Calculated properties

O vacancy holding one H in amorphous Ga-Zn oxide (Ga:Zn = 1:5), mean over sites by HISS + transition-state theory with r2SCAN prefactors (remark: a learned potential made the glass; not checked against measurements) → base-10 logarithm of the transition-state-theory rate (per second) for metal-bound H to hydroxyl conversion over the lowest barrier, q = +1, 100 °C -7.3, base-10 logarithm of the transition-state-theory rate (per second) for metal-bound H to hydroxyl conversion over the lowest barrier, q = +1, 250 °C -1.5, base-10 logarithm of the transition-state-theory rate (per second) for metal-bound H to hydroxyl conversion over the lowest barrier, q = +1, 400 °C 1.8
gas-phase ion-pair formation e⁻ + BCl2(dmp) → BCl(dmp)⁺ + Cl⁻ + e⁻, dmp: 3-dimethylaminopropyl by ωB97M-V//ωB97X-D3(BJ) (remark: not checked against measurements) → E_th (thermochemical, 0 K) 6.06 eV
p(2×2)-reconstructed Si(100) (initially bare, buckled dimers) after an uptake of 10.2 Cl atoms nm⁻², one impact of a neutral 25 eV Ar atom, incident along the normal, aimed at a point 0.1 Å from the middle of the widest gap between the top atoms, on a line that passes 0.29 Å from Cl 1.1 Å below the top and 0.60 Å from Si 3.0 Å below the top, slab at 0 K by r2SCAN molecular dynamics (remark: one trajectory, not a mean) → final kinetic energy of the remaining atoms after 462 fs 5.59 eV, potential-energy increase ΔE_p in the final frame, at 462 fs 11.09 eV, heat carried away to the surrounding material via damping during the entire 462 fs simulation 7.65 eV
Ga₂O₃ with an amorphous structure, O atom (bonded to 3 Ga; 3.03 Å from the defect) at interstitial H (charge +1; as a hydroxyl; nearest metals Ga at 2.4 Å, Ga at 2.5 Å, Ga at 2.6 Å, Ga at 2.6 Å and Ga at 2.7 Å) by HSE06 on r2SCAN geometries (remark: such values missed their lab check; a learned potential made the glass) → nuclear quadrupole coupling constant C_Q of ¹⁷O 5.97 MHz
Σ83 (735)[11-2] symmetric tilt grain boundary in fcc Ag by PBEsol + Landauer transport (remark: the same calculation in r2SCAN missed its lab check) → resistance-area product 0.235 fΩ m², mean probability of electron backscattering at the interface 17.1 %, areal Landauer conductance 0.7258 ×10¹⁵ S/m²
gaseous Si(NMe2)3(NEtMe)⁺, doublet, cation of: tris(dimethylamino)(ethylmethylamino)silane by ωB97X-D3(BJ) → highest Hirshfeld fragment spin population among the dimethylamido ligands 0.07, ethylmethylamido Hirshfeld spin population 0.89
bare (111) face of copper, reaction HfCp(NMe2)3 → C11H22HfN3* + H* (by C-H scission; HfCp(NMe2)3 = (cyclopentadienyl)tris(dimethylamido)hafnium) at a full inhibitor layer of CF3COOH (bound by CF3COOH → C2O2F3* + ½ H2; 6.1 per nm²), less one molecule per cell,, 1.48 nm² cell, gas at 10 Pa by transition-state theory on rev-vdW-DF2//r2SCAN+rVV10 (remark: not checked against measurements; a product has no bond to the surface, and might desorb; an unconfirmed saddle; assumes that the H is carried off; the adsorbed precursor is ionized, so this holds only at about one per cell; the inhibitors move aside, over an unknown barrier; with estimated vibrations) → common logarithm of the net per-site reaction rate in s⁻¹ at 150 °C, competition from other reactions ignored -3.9, common logarithm of the net per-site reaction rate in s⁻¹ at 250 °C, competition from other reactions ignored -3.7, common logarithm of the net per-site reaction rate in s⁻¹ at 350 °C, competition from other reactions ignored -3.5
NO overlayer on CoSi₂(110) with both Co and Si exposed, 1.21 nm² cell by r2SCAN+rVV10//rev-vdW-DF2 (remark: not checked against measurements) → integral adsorption energy per adsorbate at 8.2 nm⁻² (negative if bound) -2.19 eV, integral adsorption energy per adsorbate at 9.9 nm⁻² (negative if bound) -2.15 eV
Ta (space group Im3̄m, no. 229), substitutional Sc dopant (Sc_Ta) by r2SCAN + defect scattering theory → Δρ_0/c in the dilute limit 2.42 μΩ cm per at.%
bare (110) face of molybdenum, reaction [O]* + Mo(NtBu)2(NMe2)2 → NMe2* + [O]Mo(NtBu)2(NMe2) (Mo(NtBu)2(NMe2)2 = bis(tert-butylimido)bis(dimethylamido)molybdenum) at a full inhibitor layer of acetic acid (bound by AcOH → C2H3O* + O* + ½ H2; 3.9 per nm²), 1.54 nm² cell, gas at 10 Pa by transition-state theory on r2SCAN+rVV10 (remark: not checked against measurements; no saddle was found; the products lie above the transition state; with estimated vibrations) → common logarithm of the net per-site reaction rate in s⁻¹ at 150 °C, competition from other reactions ignored -29.2, common logarithm of the net per-site reaction rate in s⁻¹ at 250 °C, competition from other reactions ignored -23.1, common logarithm of the net per-site reaction rate in s⁻¹ at 350 °C, competition from other reactions ignored -19.1
the gas-phase oxidative addition WCp2 + H2O → WHCp2(OH) by transition-state theory with Eckart tunneling on PW6B95-D3(BJ)//ωB97X-D3(BJ) (remark: the same calculation in ωB97M-V missed its lab check on rates; needs a change of spin, so may be far slower; may be far slower at low pressure; strong spin-orbit coupling is left out) → log10 of the high-pressure-limit rate constant (cm³ molecule⁻¹ s⁻¹) for the singlet pathway at 100 °C -16.5, log10 of the high-pressure-limit rate constant (cm³ molecule⁻¹ s⁻¹) for the singlet pathway at 200 °C -16.0, log10 of the high-pressure-limit rate constant (cm³ molecule⁻¹ s⁻¹) for the singlet pathway at 300 °C -15.7, log10 of the high-pressure-limit rate constant (cm³ molecule⁻¹ s⁻¹) for the singlet pathway at 400 °C -15.3
amorphous indium-zinc oxide (1:3 In:Zn), O atom (bonded to 1 In and 3 Zn; to 2 In and 2 Zn without the defect; 2.03 Å from the defect) at an O vacancy holding one H (charge -1; as H on metal; the missing O was bonded to 1 In and 3 Zn; nearest metals Zn at 1.5 Å, Zn at 2.0 Å, Zn at 2.1 Å, In at 2.1 Å and In at 3.5 Å) by r2SCAN (remark: not checked against measurements; a learned potential made the glass; it may ionize in a larger cell; metals trap two of the electrons, and in HSE06 such forms are almost never as stable as charge +1; without the cell's charged background, about 0.2 eV higher per unit of positive charge; with the core hole its sign may differ) → initial-state ΔBE(O 1s) vs. the O mean in the defect-free film 0.05 eV, initial-state ΔBE(O 1s) vs. the same atom without the defect 0.12 eV
V,N-codoped polar orthorhombic Hf₀.₅Zr₀.₅O₂ (Pca2₁) with V on 6.25% of cation sites and N on 3.12% of anion sites, stress-free, one quasi-random Hf15Zr15V2O62N2 cell, uniform polarization reversal with the polar and spacer layers swapping roles by LDA (remark: not checked against measurements) → E_reversed − E_initial (dopants fixed in place) 16.8 meV per formula unit, spontaneous polarisation along c, taken as half the switched charge 52.2 μC/cm²
NbCl₅ adsorbate on a bare α-Al₂O₃(0001) slab, coverage 0.73 per nm², reacted: split into NbCl4 (on Al and O) and Cl (on Al), 1 Nb-Cl bond opened by r2SCAN+rVV10 (remark: not checked against measurements; other products may be lower) → adsorption energy of the reacted state relative to the gas-phase molecule (negative if exothermic) -3.52 eV
solid Ga(dmap)2(Me), molecular crystal, space group P-1, 2 formula units per primitive cell by r2SCAN-D4//rev-vdW-DF2 (remark: the same calculation in rev-vdW-DF2 missed its lab check on differences between like compounds) → static-lattice sublimation energy 101.1 kJ/mol, enthalpy of sublimation at 298 K 96.1 kJ/mol, van der Waals (D4) contribution to the static-lattice sublimation energy 63.0 kJ/mol
4H-SiC (space group P63mc), F on C's site next to a vacancy of Si, 4H polytype, charge +2, spin 3/2, on the hexagonal site of Si and the quasi-cubic site of C, about Cs symmetry by DD-PBE0 on HSE06 geometries (remark: such values missed their lab check; a state with opposed spins is lower; not HSE06's ground state; not corrected for spin contamination; values under 150 MHz may be the supercell's) → spin-spin contribution to the zero-field splitting D 1368 MHz, magnitude of the zero-field splitting parameter E (spin-spin contribution only) 3 MHz
bare (110) face of tungsten, reaction Mo(NtBu)2(NMe2)2 → Mo(NtBu)(NMe2)2* + NtBu* (Mo(NtBu)2(NMe2)2 = bis(tert-butylimido)bis(dimethylamido)molybdenum) at a full inhibitor layer of acetylacetone (enol) (bound by Hacac → C5H7O2* + ½ H2; 2.7 per nm²), less one molecule per cell,, 1.48 nm² cell, gas at 10 Pa by transition-state theory on optB88-vdW//r2SCAN+rVV10 (remark: not checked against measurements; the inhibitors move aside, over an unknown barrier; with estimated vibrations) → log10 of the first-order rate constant for reaction of the adsorbed species, in s⁻¹, at 250 °C -2.2
Cu₂O(100) with a bridging OH density of 5.6 nm⁻², as a model of the native oxide on Cu, RuO4 adsorbed, 1.43 nm² cell, gas at 10 Pa by transition-state theory on optB88-vdW//r2SCAN+rVV10 (remark: not checked against measurements; an electron probably moves on adsorption; its electronic state is in doubt) → log10(θ) at adsorption-desorption equilibrium for the intact molecule, 250 °C, reactions ignored 0.0
cubic AsGa, Mn substitutional on Ga (Mn_Ga), charge -1, 5 unpaired electrons, no free-carrier scattering, 1e20 defects/cm³ by PBEsol (partly with r2SCAN force constants) + T-matrix and Boltzmann transport (remark: the same calculation in r2SCAN missed its lab check on dopants that give free carriers; the defect's scattering is probably a little low; leaves out scattering by the defect's spin or reorientation) → κ_ph at 300 K for a 20 nm phonon-boundary scattering length 5.33 W/(m K), κ_ph at 300 K for a 100 nm phonon-boundary scattering length 10.4 W/(m K), κ_ph at 300 K for a 1000 nm phonon-boundary scattering length 18.1 W/(m K)
amorphous SiO2 with 4.1 OH per nm², AlCl3 adsorbed, 1.45 nm² cell, gas at 10 Pa by transition-state theory on ωB97M-V//r2SCAN+rVV10 (remark: not checked against measurements; one patch of a glass that a learned potential made; the reference surface relaxed to a lower form; the slab has a lower form) → log10(θ) at adsorption-desorption equilibrium for the intact molecule, 250 °C, reactions ignored 0.0
anatase O₂Ti (space group I4₁/amd, no. 141), Zn substitutional on Ti (Zn_Ti), charge -2, atom: O with 2 Ti at 1.86 Å and 1 Zn at 2.17 Å, 2.2 Å from the defect by r2SCAN → O Bader charge q (ground state) -1.14 e, shift in the QTAIM atomic charge of O from its value in the defect-free crystal 0.03 e
intralayer interstitial Fe in free-standing monolayer MoTe₂ (2H phase) by HSE06 (remark: the spin is unsure; such sites, shapes and spins missed their lab check) → overall spin moment when the charge is -1 3 μB
product complex of the gas-phase abstraction WH2Cp2 + H → WHCp2 + H2, doublet by PW6B95-D3(BJ)//ωB97X-D3(BJ) (remark: not checked against measurements; strong spin-orbit coupling is left out) → enthalpy at 298 K with respect to the infinitely separated reactants -128.0 kJ/mol
formation of SiH₃(NH₂) and SiCl(NH₂)₃ from HCl and Si(NH₂)₃(NHSiH₃) in aqueous solution, undissociated molecules at 1 mol/L in pure water, no explicit solvent by PBE0-D3(BJ)/SMD//B3LYP-D4 (remark: checked against only a few measurements) → free energy of reaction ΔG_r (T = 25 °C) -47.6 kJ/mol
a-InGaZnO (In:Ga:Zn = 2:1:1), In atom (bonded to 5 O and 1 H; to 6 O without the defect; 2.04 Å from the defect) at an O vacancy holding one H (charge +1; as H on metal; the missing O was bonded to 1 In, 1 Ga and 1 Zn; nearest metals Zn at 1.7 Å, In at 2.1 Å, Ga at 2.5 Å, Ga at 3.0 Å and Zn at 3.6 Å) by HSE06 on r2SCAN geometries (remark: such values missed their lab check, which had only other elements; a learned potential made the glass; includes a lasting rearrangement of the glass) → indium-115 quadrupolar coupling C_Q -141 MHz
reaction MoCl* → Mo* + Cl* on Si-terminated tetragonal MoSi2(112) precovered with 7.3 Si per nm², 1.24 nm² cell by harmonic transition-state theory on RPBE//rev-vdW-DF2 (remark: the surface itself rearranges; the layer rearranges into a lower form than its reference; the saddle has no imaginary mode on a rigid slab; the layer rearranges into a higher form than its reference, and a lower one may exist; the search may have missed a lower arrangement of the layer; the products may have a lower form, or attract) → log10 of the site-normalized backward rate constant in s⁻¹ at unit coverages, 300 °C 9.5
monoclinic (P21/c) HfO2 with Sr on 3.12% of the cation sites and compensating vacancies on 1.56% of the O sites, clamped to the polar phase's (111) plane at +2% biaxial strain, in its own lowest orientation, one quasi-random Hf31SrO63 cell by r2SCAN+rVV10 → effective number of nearest neighbors of Sr 5.7, average bond length of Sr 2.409 angstrom, effective number of nearest neighbors of Hf 6.6, average bond length of Hf 2.121 angstrom, effective number of nearest neighbors of O 3.3, average bond length of O 2.121 angstrom
AlMo₃ (space group Pm3̄n, no. 223), Cl bound to the Al vacancy, Cl next to 11 Mo, including the vacancy's formation, Cl taken from Cl2 gas, removed Al referred to the pure element by r2SCAN+rVV10 on rescaled r2SCAN geometries (remark: not checked against measurements) → heat of solution without zero-point correction 4.39 eV, ZPE-corrected solution energy (ZPE from r2SCAN) 4.40 eV
W in place of Ga with additional H near the interface of amorphous SiO₂ atop amorphous InGaZnO₄ in model 2, 6.8 Å into the amorphous InGaZnO4 from interface 1 by HSE06 (remark: one site in one model; includes a wider rearrangement of the stack; an unsure charge correction; not checked against measurements) → E_b(H) at E_F = E_V of a-InGaZnO₄ (vs. free H atom, E_b > 0 means bound) 5.97 eV, binding energy E_b referenced to an isolated H atom, positive for a bound state, for the Fermi level at the middle of the amorphous InGaZnO₄ band gap 4.66 eV, H binding energy with E_F at the conduction band edge of a-InGaZnO₄ (free-atom reference, positive = bound) 3.35 eV
lone indium adatom on suspended monolayer 1H-MoTe₂ with a molybdenum monovacancy, where it lands by r2SCAN+rVV10 (remark: this method missed its lab check) → absolute out-of-plane displacement from the sheet mid-plane 3.99 angstrom
gas-phase dissociative electron attachment e⁻ + tBuOH → OtBu⁻ + H, parent molecule: tert-butanol by ωB97M-V//ωB97X-D3(BJ) (remark: not checked against measurements) → E_th (thermochemical, 0 K) 2.67 eV
binding of neutral C₂H₈O₇P₂ to [NbO(OH)₃(H₂O)₂] in water yielding [NbO(C₂H₆O₇P₂)(OH)(H₂O)₂] and 2 H₂O, ligand, in any protonation state: 1-hydroxyethane-1,1-diphosphonate by LC-ωPBE-D3(BJ)/SMD//B3LYP-D4 with no outer waters (remark: not checked against measurements, and ωB97M-V/SMD's mean absolute error on binding constants is 8.1 log units) → base-10 logarithm of the equilibrium constant at 25 °C 15.6